DFT results

Li₃BiO₄ [P4₂/mnm], temperature: 300
functional: Boltzmann equation in PET-MAD, on a structure that the potential relaxed and DFT didn't
avg. phonon linewidth/frequency (300 K, BTE, ML potential): 12.88 %

La₂Al₃Th₂Si₃O₅ [R3̄m]
functional: r2SCAN
bulk elastic modulus: 111 GPa